DFT results

sapphire (aluminum oxide), C on the Al site, net spin 1 μB at charge -2 and 2 μB at charge -3 / r2SCAN + one-dimensional multiphonon theory with HSE06 coupling (remark: one charge is never the lowest (negative U); the spin is unsure; such values missed their lab check badly, and real capture can be far faster) / electron capture cross section by direct multiphonon emission at room temperature for the defect in charge state -2: 1.4e-18 cm²